formula, symmetry, case, functional, remark, result
BaRu2P2, I4/mmm, using the BaRu2As2 cell parameters, DFT (LDA), -, DOS within ~0.2 eV of E_F 0.337 states/eV per atom
MnFe3, C2/m, +0.75% uniaxial strain along [100], TPSS, -, DOS within ~0.2 eV of E_F 1.631 states/eV per atom; mean Fermi velocity ⟨v_F⟩ 2.916 10⁵ m/s
Ga2NP, P-3m1, at 3 GPa, DFT-r2SCAN, -, calculated energy gap 0.00 eV
B6N5P, Cm, -1.2% biaxial strain in the (001) plane, HSE06@PBE, -, calculated energy gap 2.03 eV
KCu4S3, P4/mmm, -, DFT-PBE, -, DOS within ~0.2 eV of E_F 0.433 states/eV per atom
CsPbBr3, Amm2, -, DFT-PBE, -, formation energy -1.42 eV atom⁻¹
Mn3Co6Ga2Sn, P-3m1, -, DFT-PBEsol, -, net spin moment 1.10 μB/atom
PdNiSi2, P4mm, -, PET-OMat-S (machine-learned potential), without LO-TO splitting, highest phonon wavenumber at q = 0 (without LO–TO splitting) 374 1/cm
La2Ti2O5S, P4/mmm, -, MACE-MPA-0 (machine-learned potential), -, modulus of rigidity (Hill average) 37.64 GPa; aggregate Young's modulus Y (VRH) 103.8 GPa; second-order elastic constant C11 289.8 GPa; second-order elastic constant C12 141.2 GPa; second-order elastic constant C13 79.17 GPa; second-order elastic constant C33 172.6 GPa
ZrTi2PtSi4, Pm, -, DFT-PBEsol, -, formation energy -0.68 eV atom⁻¹
zinc-blende SnC, -, -, DFT (LDA), doubtful: it includes the strain energy of another functional's geometry, relative energy E_rel (reference: P63mc structure) 2.21 meV/atom
AuCu3-type ScGa3, -, -, DFT-PBE, -, lowest optical phonon frequency at Γ (imaginary shown as negative) 123.6 1/cm